According to DFT-PBEsol, BaIO6Y (space group P312, #149) has a harmonic mean of the directional hole effective masses of 1.450 m₀. According to DFT-r2SCAN, InLiO2 (space group P63/mmc) (remark: doubtful) has a harmonic mean of the directional hole effective masses of 1.826 m₀. At the DFT-r2SCAN level, Cd2S4Se3Zn5 (space group R3m, #160) shows a harmonic mean of the directional hole effective masses of 0.479 m₀. According to DFT-r2SCAN, AlAs7Ga6 (space group R3m, #160) has a harmonic mean of the directional hole effective masses of 0.138 m₀. At the optB88-vdW level, YZn2SbO6 (space group R3) (remark: doubtful) shows a harmonic mean of the directional hole effective masses of 3.772 m₀. According to DFT-PBEsol, GeHfO3 (space group Pm-3m, #221) (at 9 GPa) (remark: doubtful) has a harmonic mean of the directional hole effective masses of 1.605 m₀. According to DFT-PBEsol, BrHOPb (space group P63mc, #186) has a harmonic mean of the directional hole effective masses of 1.718 m₀, a G_H of 11.97 GPa, a Hill-averaged Young's modulus of 32.74 GPa, an elastic stiffness coefficient c11 of 56.23 GPa and an elastic stiffness coefficient c12 of 35.65 GPa. According to DFT-r2SCAN, AgLaSSrTe2 (space group Cmcm, #63) has a harmonic mean of the directional hole effective masses of 0.574 m₀. At the GAM level, Sr2Cu2CdO2Se2 (space group I4/mmm) shows a harmonic mean of the directional hole effective masses of 0.704 m₀. According to DFT-PBEsol, NaNCO (space group R3m) (+2.4% biaxial strain in the (0001) plane) has a harmonic mean of the directional hole effective masses of 2.549 m₀, an energy relative to the unstrained structure of 1.629 meV/atom and an average in-plane stress (σ_xx + σ_yy)/2 (tensile > 0) of 0.879 GPa. At the DFT (LDA) level, C6Cl2N2S4 (space group P21/c) shows a harmonic mean of the directional hole effective masses of 3.464 m₀. According to GLLB-SC, O6SrTa2 (space group P-31m, #162) (+2.4% biaxial strain in the (10-10) plane) (remark: doubtful) has a harmonic mean of the directional hole effective masses of 1.759 m₀. According to rVV10, HfSSe5Sn2 (space group P3m1, #156) has a harmonic mean of the directional hole effective masses of 0.642 m₀. According to GLLB-SC, C3H9ClPb (space group P21/m, #11) (at 4 GPa) (remark: doubtful) has a harmonic mean of the directional hole effective masses of 1.949 m₀. At the DFT-PBEsol level, O8ScTe2Tl (space group P-3m1, #164) (remark: doubtful) shows a harmonic mean of the directional hole effective masses of 2.098 m₀. At the DFT-r2SCAN level, BeMnS2 (space group I-42d, #122) (at 1.5 GPa) shows a harmonic mean of the directional hole effective masses of 1.826 m₀, a maximum spin magnetic moment on a single atom of 4.257 μB and a 50th-percentile optical transition energy of 6.839 eV.